First-principles data

LaCo12B6 (R-3m, rhombohedral) was studied in r2SCAN meta-GGA, where its quadrupole coupling size (B) equals 0.651 MHz and its highest NQR line (B) equals 0.345 MHz.

BaCaMnSe3 (Cmcm, orthorhombic) was studied in r2SCAN+rVV10, where its quadrupole coupling size (Ca) equals 0.372 MHz, its highest NQR line (Ca) equals 0.079 MHz, its field gradient Vzz (Mn) equals -2.62 ×10²¹ V/m², its field gradient's asymmetry (Mn) equals 0.42, its quadrupole coupling size (Mn) equals 20.9 MHz and its highest NQR line (Mn) equals 6.07 MHz.

La2Pt3GeSi4 (P-4m2, tetragonal) was studied in r2SCAN meta-GGA, where its quadrupole coupling size (Ge) equals 73.6 MHz and its highest NQR line (Ge) equals 12.3 MHz.

Within r2SCAN+rVV10, LaCeO2I2 (P4mm) is found to have a quadrupole coupling size (O) of 0.331 MHz and a highest NQR line (O) of 0.099 MHz.

RbKHgCl4 (P21/m, monoclinic) was studied in r2SCAN+rVV10, where its quadrupole coupling size (K) equals 1.53 MHz and its highest NQR line (K) equals 0.826 MHz.

Within r2SCAN meta-GGA, Sc4AsSe2S (P2/m) is found to have a quadrupole coupling size (S) of 0.890 MHz and a highest NQR line (S) of 0.459 MHz.

K4Al2Nb11O20F (I4/mmm, tetragonal) was studied in r2SCAN meta-GGA, where its quadrupole coupling size (Al) equals 2.14 MHz, its highest NQR line (Al) equals 0.641 MHz, its field gradient Vzz (F) equals 6.78 ×10²¹ V/m² and its field gradient's asymmetry (F) equals 0.00.

Within r2SCAN+rVV10, CsHg2AlS4 (I222) is found to have a quadrupole coupling size (Al) of 0.816 MHz, a highest NQR line (Al) of 0.229 MHz, a field gradient Vzz (S) of 14.0 ×10²¹ V/m², a field gradient's asymmetry (S) of 0.74, a quadrupole coupling size (S) of 23.6 MHz and a highest NQR line (S) of 12.8 MHz.

Sr2Au2Sb (Immm, orthorhombic) was studied in r2SCAN+rVV10, where its quadrupole coupling size (Sb) equals 279 MHz and its highest NQR line (Sb) equals 83.3 MHz.

V2OF4 (C2/c, monoclinic) was studied in r2SCAN+U, where its quadrupole coupling size (O) equals 0.841 MHz and its highest NQR line (O) equals 0.249 MHz.

Within r2SCAN meta-GGA, BaAl2TiO6 (C2/c, monoclinic) is found to have a quadrupole coupling size (Al) of 2.60 MHz, a highest NQR line (Al) of 0.748 MHz, a field gradient Vzz (Ti) of -5.73 ×10²¹ V/m², a field gradient's asymmetry (Ti) of 1, a quadrupole coupling size (Ti) of 34.2 MHz and a highest NQR line (Ti) of 6.55 MHz.

Within r2SCAN meta-GGA, MgGeTeO6 (P-31c, trigonal) is found to have a quadrupole coupling size (O) of 7.04 MHz and a highest NQR line (O) of 1.95 MHz.